DFT results

hexagonal Hf (space group P63/mmc, No. 194), iron impurity atoms dissolved | r2SCAN meta-GGA (remark: this method missed its lab check on differences between solutes) | activation energy for vacancy-mediated diffusion at equilibrium, referenced to the most stable site 3.33 eV